Simulation summary

| Compound | Symmetry | Functional | Result |
|---|---|---|---|
| K₂LiP₂Rb₃ | R3̄m | PET-OMat-S+D3(BJ) (machine-learned potential) | lowest optical phonon at the zone centre (negative if imaginary) -29.96 cm⁻¹ |
| InPd₉Sn₂ | P4/mmm | SevenNet-0 (machine-learned potential) | bulk modulus 146 GPa |